First-principles data

compound  space group  case  functional  remark  result
amorphous InGaZnO4 with 6.9 OH per 100 Å² of surface  -  HfCl4 adsorbed on a full inhibitor layer of aniline (bound by aniline + OH* → C6H6N* + H2O; 4.3 per nm²), less one molecule per cell,, in-plane cell area 1.16 nm², pressure of the gas 10 Pa  transition-state theory on r2SCAN+rVV10  not checked against measurements; one patch of a glass that a learned potential made; the slab has a lower form; with estimated vibrations  log10 of the equilibrium fractional coverage by the intact molecule at 250 °C, ignoring reactions -2.7
corundum (alumina)  -  K_Al center  r²SCAN  -  d_min(K–O), q = -1 2.12 Å; off-centre displacement of the K atom at charge -1 0.54 Å; d_min(K–O), q = -2 2.15 Å; off-centre displacement of the K atom at charge -2 0.48 Å
aqueous cleavage of the Al-O bond of Al(OH)2(H2O)-OSi(OH)3 (a cluster model of a silicate of Al) by HF2⁻ with NH4⁺  -  3 extra explicit H2O, [preassociated etchant] = 1 M, via initial coordination of the entering group to the metal  LC-ωPBE-D3(BJ)/SMD//B3LYP-D4  this method missed its lab check; the change with temperature is unreliable; the metal has fewer neighbors than in many solids, so may react far more easily than its film; the metal may hold too few waters; ωB97M-V's barriers on metals are below measured ones; forms with a further bridge, which can be much lower, were left out  log10(k_Eyring/s⁻¹) per bond at 80 °C with 1 mol/L pre-associated etchant 4.5
short-circuited metal-insulator-metal stack (metal: Pt(111), insulator: wurtzite Al0.67Sc0.33N(0001))  -  6 cation monolayers, chemically ordered with zigzag rows of the minor cation, single-domain state, abrupt contacts to fcc Pt strained onto the film  PBEsol on r2SCAN+rVV10 geometries  not checked against measurements; the film is so thin that its interfaces distort its middle  out-of-plane internal field E_int in the film (positive if parallel to the polarization) 1.6 MV/cm
dissociation of adsorbed cyclo[C(CHC)CCCHCHCH] into cyclo[C(CC)CCCHCHCH]* and H* on Mo(321)  -  -  harmonic transition-state theory on optB88-vdW//rev-vdW-DF2  the same calculation in rev-vdW-DF2 missed its lab check on barriers  log₁₀ of the forward rate constant kf (s⁻¹) at 200 °C 3.4; log₁₀ of the forward rate constant kf (s⁻¹) at 300 °C 5.2; log₁₀ of the forward rate constant kf (s⁻¹) at 400 °C 6.4; lg(k_rev/s⁻¹) at 300 °C, site-normalised, unit coverages 2.5
Si36F8O68 model of FSG (SiOF) containing 7 atom % F  -  reaction Si-O + HCl → Si-Cl + H-O of one molecule with one Si-O bond, attack at the Si of one SiO3F1 unit, 1.6 Å bond taken as typical, leaving O shared by 2 Si with a bridging angle of 136°  r2SCAN on r2SCAN+rVV10 geometries  not checked against measurements; the glass is a bond-switching model  energy of the unreacted molecule adjacent to the bond vs. the isolated molecule and guest-free glass 1.10 eV
reaction Ru(chd)* → Ru* + chd* on Al-terminated RuAl(100) precovered with 9.3 Al per nm²  -  1.07 nm² cell, chd: 1,3-cyclohexadiene  optB88-vdW//rev-vdW-DF2  this method puts whole depositions too far uphill  reaction energy E_rxn, non-interacting separate adsorbates 0.71 eV
gaseous MoO2Cl  -  10 Pa in 100 Pa of N2  unimolecular rate theory on CCSD(T)//PBE0-D3(BJ)  the same calculation in ωB97M-V missed its lab check on main-group rates; a large T1 diagnostic  log10 of an upper bound on the total one-step unimolecular decomposition rate in s⁻¹ at 100 °C -47.7; log10 of an upper bound on the total one-step unimolecular decomposition rate in s⁻¹ at 200 °C -34.9; log10 of an upper bound on the total one-step unimolecular decomposition rate in s⁻¹ at 300 °C -26.7; log10 of an upper bound on the total one-step unimolecular decomposition rate in s⁻¹ at 400 °C -20.9
a-SiO2 functionalized with OH at 4.1 groups/nm²  -  Si atom (in C2H6Si; bonded to 2 C, and to 2 O of the surface) of the adsorbed product of the step O-H* + O-SiMe2(NMe2)* → (O)2SiMe2* + HNMe2 (earlier: SiMe2(NMe2)2 binds at O-H and loses NMe2 as HNMe2), 0.69 nm⁻² coverage  r2SCAN ΔSCF on r2SCAN+rVV10 geometries  its lab check passed, but had no case like this; one small patch, and a learned potential made the glass; the surface is metastable, as it has a lower form; the product may have lower forms  Si 2p3/2 XPS binding energy referred to the vacuum level of the surface before adsorption and calibrated to a single measured peak 107.66 eV; XPS chemical shift of Si 2p3/2 from the substrate component -1.20 eV; initial-state contribution to the Si 2p3/2 core-level shift relative to the substrate peak -1.17 eV; final-state contribution to the Si 2p3/2 core-level shift relative to the substrate peak -0.03 eV
AlN(10-10) passivated with one NH2 group on every outermost Al and one H atom on every outermost N  -  band of the skeletal bend at N bonded to two C and Hf (mixed with the rock of CH3 bonded to C; antisymmetric Hf-N stretch of N bonded to two C and Hf; one mode per cell) at the reacting site after the step N-H* + Hf(NEtMe)4 → N-Hf(NEtMe)3* + HNEtMe, lateral cell size 0.9 nm²  r2SCAN+rVV10  noisy force constants; the product may have lower forms  harm. freq. 554 1/cm; harmonic wavenumber ν̃ of the deuterated analogue (D instead of H) 470 1/cm
Al2Y  Fd-3m  Y on Al's site  PBEsol + dilute-defect thermodynamics  not checked against measurements  effective E_f of the defect in stoichiometric material at low T 1.87 eV
non-crystalline In-Zn oxide of metal composition In:Zn = 1:3  -  O atom (bonded to 1 In and 3 Zn at 1.95 to 2.21 Å), sample 2, generated by quenching, no defect introduced  r2SCAN with semicore states  such values missed their lab check; a learned potential made the glass  ¹⁷O quadrupole coupling C_Q (eQV_zz/h) -2.15 MHz